HSE06 run on wurtzite AlN (space group P63mc), N on Al's site, net spin 1 μB at charge -1 and 2 μB at charge -2 (remark: such values missed their lab check) finished: reorganisation energy λ for q = -1, starting at the q = -2 equilibrium geometry = 1.51 eV
r²SCAN+rVV10 run on hydroxylated monoclinic ZrO2(-111), with 4.5 bridging OH per nm², MoO2Br2 adsorbed, 1.33 nm² cell (remark: includes a rearrangement of the surface; the adsorbed molecule has a nearly broken bond) finished: shift in the slab cell's dipole moment caused by adsorption (positive end towards vacuum counted as positive) = -0.52 e Å, ZPE correction to E_ads = 0.03 eV, harmonic-limit adsorption entropy at 250 °C, 1 bar = -195 J/(mol K)
r2SCAN run on 4H-SiC, silicon self-interstitial, 4H polytype, charge +4, C3v symmetry, atom: the defect's Si, with 4 C and 6 Si as neighbours finished: ω_E (stiffest axis, all other atoms clamped) = 563 cm-1, second-highest vibrational wavenumber from the single-atom partial Hessian (all other atoms frozen) = 560 cm-1, lowest principal Einstein frequency of the atom with the rest of the lattice held fixed = 559 cm-1
RPBE//rev-vdW-DF2 run on elementary step CH3CCCCH3* → CH3CCCCH2* + H* at the Co/Si-terminated (110) surface of CoSi2 finished: reaction barrier measured from the adsorbed reactant = 0.95 eV
DD-PBE0 run on amorphous In-Zn-O (In:Zn = 5:1) containing one interstitial O2 molecule, vs. gas-phase O2, Fermi level set to the CB edge, site by a void, relaxed structure for q = 0: triplet O2, zero metal coordination on each O (remark: a learned potential made the glass; not checked against measurements, and a related check on crystals missed; without dispersion; one site in one model) finished: formation energy in charge state 0 = 0.66 eV, formation energy in charge state -1 = 0.35 eV
transition-state theory with Eckart tunneling on ωB97M-V//ωB97X-D3(BJ) run on the gas-phase protolysis BCl3 + (CH3)2NNH2 → BCl2NHN(CH3)2 + HCl (remark: this method missed its lab check on rates) finished: log₁₀ of the second-order rate constant (cm³ molecule⁻¹ s⁻¹) in the infinite-pressure limit at 100 °C = -16.4, log₁₀ of the second-order rate constant (cm³ molecule⁻¹ s⁻¹) in the infinite-pressure limit at 200 °C = -16.1, log₁₀ of the second-order rate constant (cm³ molecule⁻¹ s⁻¹) in the infinite-pressure limit at 300 °C = -15.8, log₁₀ of the second-order rate constant (cm³ molecule⁻¹ s⁻¹) in the infinite-pressure limit at 400 °C = -15.6
PBEsol run on antipolar o-ZrO2 (Pbca) with Ti substituted at 37.5% of the cation sites, 0 GPa, Zr20Ti12O64 quasirandom supercell, single configuration (remark: not checked against measurements) finished: minimum pseudocubic lattice parameter = 4.892 Å, second-longest pseudocubic lattice parameter = 4.969 Å, max(a_pc, b_pc, c_pc) = 5.140 Å
r2SCAN run on S on Al sites at the (211) twin boundary in θ-CuAl2, substitutional at an Al site 2.1 Å from the GB plane, one solute per 0.74 nm² (remark: not checked against measurements; the solute relaxes over 1 Å off that site) finished: E_seg relative to a substitutional site in bulk CuAl2 (negative if bound) = -0.37 eV